First-principles data

Calculations on La2CoAlO6 [P4/mmm] with r2SCAN (remark: doubtful: it includes the strain energy of another functional's geometry) yield a ΔE_f of -3.1 eV/atom.
Calculations on SnSeTe [#156] with PET-MAD-S 1.6 (machine-learned potential) (remark: doubtful: it includes the strain energy of another functional's geometry) yield a ΔE_f of -0.2 eV/atom.